Calculated properties

When BaMoO<sub>8</sub>SrW (I-4) is calculated with DFT-r2SCAN, the volume is 15.7 A^3/atom.
When CdHgZn4Se2Te4 (P2) is calculated with DFT-PBEsol, the volume is 25.1 A^3/atom.
When LiRhSe2 (R-3m) is calculated with TM, the volume is 17.9 A^3/atom.
When TaNb3As4 (C2) is calculated with DFT-PBEsol, the volume is 17.1 A^3/atom.
We ran r2SCAN+rVV10 on CSi<sub>2</sub>Sn<sub>3</sub> (Imm2) and found that its volume is 23.6 A^3/atom.
When HfS (I4<sub>1</sub>md) is calculated with DFT-r2SCAN, the volume is 17.1 A^3/atom.
We ran DFT-PBEsol on CdGaNi<sub>2</sub> (P4/mmm) and found that its volume is 13.1 A^3/atom.
When AlKSi (P6<sub>3</sub>/mmc) is calculated with DFT-r2SCAN, the volume is 28.3 A^3/atom.
We ran r2SCAN+rVV10 on CaI<sub>2</sub> (R-3m) and found that its volume is 40.3 A^3/atom.
We ran r2SCAN+D3(BJ) on Ba<sub>2</sub>BiO<sub>6</sub>Os (R-3) (+0.75% [1-100] uniaxial strain) (remark: not the ground state) and found that its volume is 15.3 A^3/atom.
When Hg<sub>2</sub>SeTe (P3m1) (+0.75% [1-100] uniaxial strain) is calculated with Stillinger-Weber (force field), the volume is 30.9 A^3/atom.
We ran DFT-HSE06 on ZrTi3S8 (R-3m) (at 3 GPa) and found that its volume is 19.6 A^3/atom.
We ran DFT-r2SCAN on NiPtTa<sub>6</sub> (Pm-3) and found that its volume is 16.7 A^3/atom.
When Se<sub>6</sub>SnTi<sub>2</sub> (R-3) is calculated with r2SCAN+D3(BJ), the volume is 23.6 A^3/atom.
We ran DFT-r2SCAN on Ca3PbF8 (Pm-3m) and found that its volume is 14.4 A^3/atom.
When AgLaSSe (R-3m) is calculated with DFT-HSE06, the volume is 25.6 A^3/atom.